Compound	Space group	Method	Result
tetragonal RhSr2O4	I4_1/acd	r2SCAN	plasma frequency 2.01 eV; rms Fermi velocity 2.37 ×10⁵ m/s; resistivity times mean free path 31.5 ×10⁻¹⁶ Ω m²; lowest plasma frequency 0.21 eV; highest plasma frequency 2.46 eV; resistivity times mean free path along best axis 21.1 ×10⁻¹⁶ Ω m²
tetragonal Zn5ZrY4	P4/mmm	r2SCAN	plasma frequency 3.23 eV; rms Fermi velocity 3.40 ×10⁵ m/s; resistivity times mean free path 17.1 ×10⁻¹⁶ Ω m²; lowest plasma frequency 2.84 eV; highest plasma frequency 3.41 eV; resistivity times mean free path along best axis 16.1 ×10⁻¹⁶ Ω m²
YScAgAu	P4mm	r2SCAN	plasma frequency 4.65 eV; rms Fermi velocity 5.33 ×10⁵ m/s; resistivity times mean free path 12.8 ×10⁻¹⁶ Ω m²; lowest plasma frequency 3.66 eV; highest plasma frequency 5.07 eV; resistivity times mean free path along best axis 11.2 ×10⁻¹⁶ Ω m²
tetragonal ZnMo4Nb5	P4/mmm	r2SCAN	plasma frequency 4.97 eV; rms Fermi velocity 5.43 ×10⁵ m/s; resistivity times mean free path 11.9 ×10⁻¹⁶ Ω m²; lowest plasma frequency 3.25 eV; highest plasma frequency 5.63 eV; resistivity times mean free path along best axis 9.40 ×10⁻¹⁶ Ω m²
monoclinic LaCaBa2Se4	P2/m	r²SCAN+rVV10	plasma frequency 3.07 eV; rms Fermi velocity 6.45 ×10⁵ m/s; resistivity times mean free path 33.9 ×10⁻¹⁶ Ω m²; lowest plasma frequency 2.86 eV; highest plasma frequency 3.18 eV; resistivity times mean free path along best axis 31.7 ×10⁻¹⁶ Ω m²
Ti2RhCu	I4/mmm	r2SCAN	plasma frequency 3.76 eV; rms Fermi velocity 3.10 ×10⁵ m/s; resistivity times mean free path 11.9 ×10⁻¹⁶ Ω m²; lowest plasma frequency 3.66 eV; highest plasma frequency 3.95 eV; resistivity times mean free path along best axis 11.0 ×10⁻¹⁶ Ω m²
monoclinic GaZn2La2	C2/m	r2SCAN	plasma frequency 2.17 eV; rms Fermi velocity 2.87 ×10⁵ m/s; resistivity times mean free path 31.6 ×10⁻¹⁶ Ω m²; lowest plasma frequency 1.98 eV; highest plasma frequency 2.44 eV; resistivity times mean free path along best axis 26.1 ×10⁻¹⁶ Ω m²
monoclinic PtPd4Nb2	C2/m	r2SCAN	plasma frequency 3.35 eV; rms Fermi velocity 2.92 ×10⁵ m/s; resistivity times mean free path 14.8 ×10⁻¹⁶ Ω m²; lowest plasma frequency 2.75 eV; highest plasma frequency 4.01 eV; resistivity times mean free path along best axis 10.2 ×10⁻¹⁶ Ω m²
tetragonal In3IrZr12	P4/mmm	r2SCAN	plasma frequency 2.50 eV; rms Fermi velocity 2.37 ×10⁵ m/s; resistivity times mean free path 20.6 ×10⁻¹⁶ Ω m²; lowest plasma frequency 2.10 eV; highest plasma frequency 2.67 eV; resistivity times mean free path along best axis 17.9 ×10⁻¹⁶ Ω m²
hexagonal Mo12P7	P-6	r2SCAN	plasma frequency 2.46 eV; rms Fermi velocity 2.48 ×10⁵ m/s; resistivity times mean free path 21.7 ×10⁻¹⁶ Ω m²; lowest plasma frequency 1.66 eV; highest plasma frequency 3.56 eV; resistivity times mean free path along best axis 11.0 ×10⁻¹⁶ Ω m²
Mg6Rh2Pd	P-3m1	r2SCAN	plasma frequency 4.88 eV; rms Fermi velocity 8.03 ×10⁵ m/s; resistivity times mean free path 17.5 ×10⁻¹⁶ Ω m²; lowest plasma frequency 4.20 eV; highest plasma frequency 5.19 eV; resistivity times mean free path along best axis 15.8 ×10⁻¹⁶ Ω m²
tetragonal Bi2IrCa	P4/nmm	r²SCAN+rVV10	plasma frequency 5.33 eV; rms Fermi velocity 7.71 ×10⁵ m/s; resistivity times mean free path 15.7 ×10⁻¹⁶ Ω m²; lowest plasma frequency 2.24 eV; highest plasma frequency 6.33 eV; resistivity times mean free path along best axis 11.6 ×10⁻¹⁶ Ω m²
cubic Co3TiH	Pm-3m	r2SCAN	plasma frequency 3.57 eV; rms Fermi velocity 3.01 ×10⁵ m/s; resistivity times mean free path 14.0 ×10⁻¹⁶ Ω m²; spin polarisation of current -30 %
orthorhombic Au5Pd6S	Immm	r2SCAN	plasma frequency 3.49 eV; rms Fermi velocity 4.50 ×10⁵ m/s; resistivity times mean free path 19.0 ×10⁻¹⁶ Ω m²; lowest plasma frequency 2.94 eV; highest plasma frequency 4.03 eV; resistivity times mean free path along best axis 14.5 ×10⁻¹⁶ Ω m²
Sc2Mo2Ge2C	C2/m	r2SCAN	plasma frequency 2.55 eV; rms Fermi velocity 4.32 ×10⁵ m/s; resistivity times mean free path 35.1 ×10⁻¹⁶ Ω m²; lowest plasma frequency 2.30 eV; highest plasma frequency 2.85 eV; resistivity times mean free path along best axis 28.4 ×10⁻¹⁶ Ω m²
rhombohedral CrVC2	R-3m	r2SCAN	plasma frequency 2.67 eV; rms Fermi velocity 2.93 ×10⁵ m/s; resistivity times mean free path 21.5 ×10⁻¹⁶ Ω m²; lowest plasma frequency 2.51 eV; highest plasma frequency 2.96 eV; resistivity times mean free path along best axis 17.7 ×10⁻¹⁶ Ω m²
Zr2ZnN	P63/mmc	r2SCAN	plasma frequency 3.76 eV; rms Fermi velocity 4.85 ×10⁵ m/s; resistivity times mean free path 17.4 ×10⁻¹⁶ Ω m²; lowest plasma frequency 2.64 eV; highest plasma frequency 4.21 eV; resistivity times mean free path along best axis 14.1 ×10⁻¹⁶ Ω m²
monoclinic RhFeS4	P2_1/c	r2SCAN	plasma frequency 2.59 eV; rms Fermi velocity 2.86 ×10⁵ m/s; resistivity times mean free path 22.0 ×10⁻¹⁶ Ω m²; lowest plasma frequency 2.43 eV; highest plasma frequency 2.72 eV; resistivity times mean free path along best axis 20.6 ×10⁻¹⁶ Ω m²
orthorhombic Pd2Co2Zr7	Imm2	r2SCAN	plasma frequency 2.29 eV; rms Fermi velocity 2.09 ×10⁵ m/s; resistivity times mean free path 21.8 ×10⁻¹⁶ Ω m²; lowest plasma frequency 1.58 eV; highest plasma frequency 3.27 eV; resistivity times mean free path along best axis 12.0 ×10⁻¹⁶ Ω m²
orthorhombic Au4YGd3	Pmm2	r2SCAN	plasma frequency 2.95 eV; rms Fermi velocity 3.45 ×10⁵ m/s; resistivity times mean free path 21.3 ×10⁻¹⁶ Ω m²; lowest plasma frequency 2.58 eV; highest plasma frequency 3.13 eV; resistivity times mean free path along best axis 19.6 ×10⁻¹⁶ Ω m²
tetragonal RuW8	I4/mmm	r2SCAN	plasma frequency 5.59 eV; rms Fermi velocity 5.20 ×10⁵ m/s; resistivity times mean free path 8.83 ×10⁻¹⁶ Ω m²; lowest plasma frequency 5.31 eV; highest plasma frequency 6.13 eV; resistivity times mean free path along best axis 7.35 ×10⁻¹⁶ Ω m²
SrCaCuGe3	Fmmm	r2SCAN	plasma frequency 1.94 eV; rms Fermi velocity 4.85 ×10⁵ m/s; resistivity times mean free path 65.1 ×10⁻¹⁶ Ω m²; lowest plasma frequency 1.45 eV; highest plasma frequency 2.29 eV; resistivity times mean free path along best axis 45.9 ×10⁻¹⁶ Ω m²
monoclinic AlZn3Ni2La2	Cm	r2SCAN	plasma frequency 3.18 eV; rms Fermi velocity 4.38 ×10⁵ m/s; resistivity times mean free path 22.7 ×10⁻¹⁶ Ω m²; lowest plasma frequency 2.50 eV; highest plasma frequency 3.70 eV; resistivity times mean free path along best axis 17.6 ×10⁻¹⁶ Ω m²
tetragonal BiMg2Sc	P4/mmm	r2SCAN	plasma frequency 5.24 eV; rms Fermi velocity 5.89 ×10⁵ m/s; resistivity times mean free path 11.5 ×10⁻¹⁶ Ω m²; lowest plasma frequency 5.01 eV; highest plasma frequency 5.36 eV; resistivity times mean free path along best axis 11.2 ×10⁻¹⁶ Ω m²